{"compound": "tetragonal ordered Ge0.25Si0.75", "space_group": "P-4m2", "system": "point defect Zn_Ge, an ordered alloy", "method": "DD-RSH-CAM", "remark": "a further charge may be stable; this method missed its lab check", "highest thermodynamically stable charge state [e]": 0.00}
{"compound": "CuAu-ordered GaAlAs2", "space_group": "P-4m2", "system": "C on Ga's site, an ordered alloy", "method": "r²SCAN with HSE06 band edges", "remark": "this method missed its lab check", "highest thermodynamically stable charge state [e]": 1, "minimum stable charge state [e]": -1}
{"compound": "triclinic ordered Hf0.5Zr0.5O2", "space_group": "P-1", "system": "point defect Y_Zr, an ordered alloy", "method": "r²SCAN with HSE06 band edges", "remark": "this method missed its lab check", "highest thermodynamically stable charge state [e]": 1, "minimum stable charge state [e]": -1}
{"compound": "molybdenite (molybdenum(IV) sulfide)", "space_group": "P6_3/mmc", "system": "point defect B_Mo", "method": "HSE06", "remark": "not checked against measurements", "highest thermodynamically stable charge state [e]": 0.00, "minimum stable charge state [e]": -2}
{"compound": "tetragonal zirconium oxide", "system": "point defect Bi_Zr", "method": "DD-RSH-CAM", "remark": "this method missed its lab check", "highest thermodynamically stable charge state [e]": 1, "minimum stable charge state [e]": -1}
{"compound": "cubic diamond (carbon)", "system": "point defect Hf_C", "method": "r²SCAN with HSE06 band edges", "highest thermodynamically stable charge state [e]": 1, "minimum stable charge state [e]": -1}
{"compound": "monoclinic gallia", "system": "point defect Cl_O, on the 4i site with 3 Ga neighbours at a mean 1.91 Å", "method": "HSE06", "remark": "a further charge may be stable; this method missed its lab check", "highest thermodynamically stable charge state [e]": 1, "minimum stable charge state [e]": 0.00}
{"compound": "LiNbO3-type lithium tantalate", "system": "point defect Ti_i", "method": "HSE06", "remark": "a lower state may be missing; the guest may have taken a host atom's site; a further charge may be stable; this method missed its lab check", "highest thermodynamically stable charge state [e]": 4, "minimum stable charge state [e]": 0.00}
{"compound": "cristobalite-like germanium diselenide", "space_group": "I-42d", "system": "point defect Ti_Ge", "method": "r²SCAN+rVV10 with HSE06 band edges", "remark": "a further charge may be stable; this method missed its lab check", "highest thermodynamically stable charge state [e]": 0.00, "minimum stable charge state [e]": -2}
{"compound": "monoclinic hafnium dioxide", "system": "point defect Li_i", "method": "HSE06", "remark": "a lower state may be missing; the carriers may be the host's own; a further charge may be stable; this method missed its lab check", "highest thermodynamically stable charge state [e]": 1, "minimum stable charge state [e]": 0.00}
{"compound": "α-quartz germanium oxide", "space_group": "P3_121", "system": "point defect Na_i", "method": "r²SCAN with HSE06 band edges", "remark": "a lower state may be missing; a further charge may be stable", "highest thermodynamically stable charge state [e]": 1, "minimum stable charge state [e]": 0.00}
{"compound": "zinc-blende GeSi", "space_group": "F-43m", "system": "Ce on Ge's site", "method": "DD-RSH-CAM", "remark": "a further charge may be stable; not checked against measurements", "highest thermodynamically stable charge state [e]": 1, "minimum stable charge state [e]": -1}
{"compound": "rhombohedral indium monoselenide", "system": "point defect Cl_Se, on the 3a site with 3 In neighbours at a mean 2.65 Å", "method": "HSE06", "remark": "this method missed its lab check", "highest thermodynamically stable charge state [e]": 1, "minimum stable charge state [e]": 0.00}
{"compound": "beta-silicon nitride", "system": "point defect Mn_Si", "method": "HSE06", "remark": "this method missed its lab check", "highest thermodynamically stable charge state [e]": 1, "minimum stable charge state [e]": -2}
{"compound": "monoclinic arsenic(III) selenide", "space_group": "P2_1/c", "system": "point defect Al_As, on the 4e site with 3 Se neighbours at a mean 2.42 Å", "method": "r²SCAN+rVV10 with HSE06 band edges", "remark": "a further charge may be stable; a charge may not be stable", "highest thermodynamically stable charge state [e]": 0.00}
{"compound": "zinc-blende AlAs", "space_group": "F-43m", "system": "Sb on Al's site", "method": "DD-RSH-CAM", "highest thermodynamically stable charge state [e]": 2, "minimum stable charge state [e]": 0.00}
{"compound": "monoclinic ordered In0.125Al0.875N", "space_group": "Cm", "system": "point defect Si_In, an ordered alloy", "method": "DD-RSH-CAM", "remark": "this method missed its lab check", "highest thermodynamically stable charge state [e]": 1, "minimum stable charge state [e]": 0.00}
{"compound": "rutile stannic oxide", "system": "point defect W_i", "method": "r²SCAN with HSE06 band edges", "remark": "a lower state may be missing; the guest may have taken a host atom's site; a further charge may be stable", "highest thermodynamically stable charge state [e]": 6}
{"compound": "anatase titania", "space_group": "I4_1/amd", "system": "point defect Ru_Ti", "method": "DD-RSH-CAM", "remark": "a charge may not be stable", "highest thermodynamically stable charge state [e]": 4}
{"compound": "zinc-blende InAs", "space_group": "F-43m", "system": "interstitial F", "method": "r²SCAN+rVV10 with HSE06 band edges", "remark": "a lower state may be missing; this method missed its lab check", "highest thermodynamically stable charge state [e]": 0.00, "minimum stable charge state [e]": -1}
{"compound": "AlN (aluminum nitride)", "system": "point defect Ag_Al", "method": "r²SCAN with HSE06 band edges", "remark": "a further charge may be stable", "highest thermodynamically stable charge state [e]": 1, "minimum stable charge state [e]": -2}
{"compound": "4H-silicon carbide", "system": "point defect Re_C, on the 2a site with 4 Si neighbours at a mean 1.89 Å", "method": "HSE06", "remark": "a further charge may be stable", "highest thermodynamically stable charge state [e]": 3, "minimum stable charge state [e]": -1}
{"compound": "alpha-quartz SiO2", "space_group": "P3221", "system": "As on Si's site", "method": "HSE06", "remark": "a further charge may be stable; this method missed its lab check", "highest thermodynamically stable charge state [e]": 1, "minimum stable charge state [e]": -1}
{"compound": "2H-WSe2", "space_group": "P63/mmc", "system": "interstitial Ni", "method": "r²SCAN+rVV10 with HSE06 band edges", "remark": "a lower state may be missing; a further charge may be stable", "highest thermodynamically stable charge state [e]": 1, "minimum stable charge state [e]": 0.00}